PBEsol on HSE06 geometries run on HfO2 in Pca21, W on Hf's site, charge -3, spin 1/2, about C1 symmetry, nucleus: Hf with 7 O at 2.03 to 2.28 Å, 3.04 Å from the atom with the most spin (remark: the electron may be partly the host's own) finished: atomic spin population (Voronoi partitioning) = 0.011 electrons
r²SCAN+rVV10 run on MFM capacitor at 0 V (ferroelectric: tetragonal P4mm PbZr₀.₅Ti₀.₅O₃ (001), both electrodes: Pd (001)), 17 cation planes thick, ending in PbO, ordered alloy, fcc Pd strained to fit the film, single domain, at the interface that the polarization points toward (remark: not checked against measurements; an interface reacted) finished: 2D density of Pb(film)···Pd(electrode) close contacts = 25.2 per nm², shortest contact distance between film Pb and electrode Pd atoms = 2.89 Å, average Pb–Pd contact length (Pb in the film, Pd in the electrode) = 2.89 Å
HISS run on (V_O + H) near the interface of amorphous SiO₂ with overlying monoclinic HfO₂(001), located in the monoclinic-phase HfO₂, 0.8 Å off interface #2 (remark: one site in one model; includes a wider rearrangement of the stack; the same calculation in HSE06 missed its lab check) finished: trap energy above the monoclinic HfO₂ valence band, 0/-1 transition = 5.72 eV
harmonic transition-state theory on optB88-vdW//rev-vdW-DF2 run on N₂H₄* dissociation to NH₂NH* + H* on CH₂CHCH₂/Ir(111) with 2.9 CH₂CHCH₂ species/nm², surface cell area 1.03 nm² (remark: the same calculation in rev-vdW-DF2 missed its lab check on clean surfaces' barriers; the layer rearranges into a higher form than its reference, and a lower one may exist) finished: log10(k_rev/s⁻¹) at 300 °C, per site at unit coverages = 4.9
r²SCAN on HSE06 geometries run on sapphire (Al₂O₃), (Ca_Al–C_Al) defect complex, charge -3, spin 1/2, about C1 symmetry, nucleus: O with 4 Al at 1.85 to 1.99 Å, 2.39 Å from the atom with the most spin finished: ¹⁷O nuclear quadrupole coupling e²Qq/h = 2.51 MHz, atomic spin population (Voronoi partitioning) = 0.032 electrons
LAK on r²SCAN geometries run on amorphous In-Ga-Zn-O (In:Ga:Zn = 1:2:1), O atom (bonded to 1 In, 1 Ga and 1 Zn; 3.54 Å from the defect) at an O vacancy (charge +2; the missing O was bonded to 2 Ga and 1 Zn; nearest metals Zn at 2.1 Å, Ga at 2.3 Å, Ga at 2.9 Å, Ga at 3.0 Å and Zn at 3.7 Å) (remark: such values missed their lab check; a learned potential made the glass) finished: NQCC C_Q for ¹⁷O = 4.94 MHz
DD-PBE0 on HSE06 geometries run on AlN, (S_N–C_N) defect complex, charge +1, spin 1/2, about Cs symmetry, nucleus: S with 4 Al at 2.21 to 2.30 Å, part of the defect, 2.96 Å from the atom with the most spin finished: ³³S nuclear quadrupole coupling constant = -4.04 MHz, atomic spin population (Voronoi partitioning) = 0.074 electrons
DFT-PBEsol run on polar orthorhombic Hf₀.₅Zr₀.₅O₂ (space group Pca2_1) with 6.25% of the cations replaced by Sr and 12.5% by Ta, zero stress, one Hf₁₃Zr₁₃Ta₄Sr₂O₆₄ SQS supercell, coherent switching path through the t-phase (remark: not checked against measurements) finished: polarisation switching barrier = 45.6 meV per formula unit, total energy change on polarization reversal with the dopant configuration frozen = -14.7 meV per formula unit, Ps = ΔP/2 along the c axis = 50.9 μC/cm²
r²SCAN+rVV10 run on amorphous GeSe, reaction Ge-Se + H2O → Ge-OH + H-Se of one molecule with one Ge-Se bond, at one 2.43 Å bond picked for a low transition state, with the attacked Ge bonded to 2 Se and 2 Ge, and the leaving Se to 2 Ge at an angle of 94° to the bond (remark: a learned potential made the glass; the highest of 2 saddles) finished: calculated gamma-point energy gap of the simulation cell at the TS geometry = 0.81 eV
DFT-r2SCAN run on NiAl in No. 221, interstitial hydrogen paired with off-centre substitutional oxygen on the nickel site, CsCl structure type, 108 lattice sites, pair separation 2.43 Å, no common host nearest neighbours, H with 1 Ni nearest neighbours, O with 4 Al and 1 Ni finished: relaxation volume change ΔV_rel on pairing = -1.4 Å3, maximum displacement d_max of the host atoms = 0.28 Å, net Bader charge of hydrogen = -0.64 e, shortest hydrogen-nickel distance = 1.54 Å, net Bader charge of oxygen = -1.71 e, shortest oxygen-aluminum distance = 1.98 Å
LAK on r²SCAN geometries run on amorphous In-Ga-Zn-O (In:Ga:Zn = 2:3:1), H atom (of a hydroxyl; nearest O at 0.983 and 1.67 Å; its O has Ga at 1.90 Å (which has 5 O), In at 2.09 Å (6 O)) at interstitial H (charge +1; as a hydroxyl; nearest metals Ga at 2.5 Å, Ga at 2.6 Å, Ga at 2.6 Å, Zn at 2.7 Å and In at 2.8 Å) (remark: such values missed their lab check, which had only other elements; a learned potential made the glass) finished: nuclear quadrupole coupling constant C_Q of ²H = 0.223 MHz, electric field gradient asymmetry parameter = 0.08
PBE0-D3(BJ)//ωB97X-D3(BJ) run on gas-phase dissociative ionization e⁻ + Cr(CO)4(PMe3) → Cr(CO)3(PMe3) + CO⁺ + 2 e⁻ (remark: not checked against measurements) finished: thermochemical threshold Eth(0 K) = 15.86 eV